* Ac3InGa5O14 (P321): r²SCAN O 2p electron count per atom (filled states) 4.9, occupied O 2p band centre relative to EF -1.72 eV
* BaGdZn3GaO7 (P63mc): r²SCAN O 2p electron count per atom (filled states) 5.2, oxygen 2p band centre (filled states only, valence band top at zero) -2.41 eV
* ScSnTe3 (P21/m): r²SCAN+rVV10 Sc 3d electron count per atom (filled states) 1.7, occupied Sc 3d band centre relative to EF -2.01 eV, Sn 5s electron count per atom (filled states) 1.7, occupied Sn 5s band centre relative to EF -6.46 eV, Sn 5p electron count per atom (filled states) 2.1, Te 5s electron count per atom (filled states) 1.8
* Sc5HfNi6 (Immm): r²SCAN Sc 3d electron count per atom (filled states) 1.9, occupied Sc 3d band centre relative to EF -2.25 eV, Hf 5d electron count per atom (filled states) 3.3, occupied Hf 5d band centre relative to EF -2.70 eV, Ni 3d electron count per atom (filled states) 8.9, occupied Ni 3d band centre relative to EF -2.18 eV
* CaCuPu2O8 (Cmmm): r²SCAN+U Cu 3d electron count per atom (filled states) 9.2, copper 3d band centre (filled states only, valence band top at zero) -2.03 eV, Pu 6d electron count per atom (filled states) 1.5, plutonium 6d band centre (filled states only, valence band top at zero) -3.72 eV, Pu 5f electron count per atom (filled states) 4.7, plutonium 5f band centre (filled states only, valence band top at zero) -1.98 eV
* Zn3Ga2 (R-3m): r²SCAN Zn 3d electron count per atom (filled states) 10, occupied Zn 3d band centre relative to EF -7.91 eV, Ga 4s electron count per atom (filled states) 1.2, occupied Ga 4s band centre relative to EF -5.66 eV, Ga 4p electron count per atom (filled states) 2.1, occupied Ga 4p band centre relative to EF -4.66 eV
* Ca2AsPO7 (Cm): r²SCAN O 2p electron count per atom (filled states) 5.1, oxygen 2p band centre (filled states only, valence band top at zero) -2.32 eV
* ZrNiZn5 (P4/mmm): r²SCAN Zr 4d electron count per atom (filled states) 4.0, occupied Zr 4d band centre relative to EF -1.77 eV, Ni 3d electron count per atom (filled states) 9.1, occupied Ni 3d band centre relative to EF -1.78 eV, Zn 3d electron count per atom (filled states) 10, occupied Zn 3d band centre relative to EF -7.12 eV
* Rb2CoS2 (Ibam): r²SCAN+rVV10 Rb 4p electron count per atom (filled states) 6.0, rubidium 4p band centre (filled states only, valence band top at zero) -11.44 eV, Co 3d electron count per atom (filled states) 7.5, cobalt 3d band centre (filled states only, valence band top at zero) -2.24 eV, S 3p electron count per atom (filled states) 5.2, sulfur 3p band centre (filled states only, valence band top at zero) -2.46 eV
* NaTlSe (Pnma): r²SCAN+rVV10 Tl 6s electron count per atom (filled states) 1.7, thallium 6s band centre (filled states only, valence band top at zero) -5.13 eV, Tl 6p electron count per atom (filled states) 1.3, Se 4p electron count per atom (filled states) 4.9, selenium 4p band centre (filled states only, valence band top at zero) -1.81 eV
* Ba5P9 (Fdd2): r²SCAN+rVV10 Ba 5p electron count per atom (filled states) 6.0, occupied Ba 5p band centre relative to EF -13.70 eV, P 3p electron count per atom (filled states) 4.0, occupied P 3p band centre relative to EF -3.37 eV
* Co2NiCu (P4mm): r²SCAN Co 3d electron count per atom (filled states) 7.7, occupied Co 3d band centre relative to EF -2.89 eV, Ni 3d electron count per atom (filled states) 8.9, occupied Ni 3d band centre relative to EF -2.08 eV, Cu 3d electron count per atom (filled states) 9.7, occupied Cu 3d band centre relative to EF -3.10 eV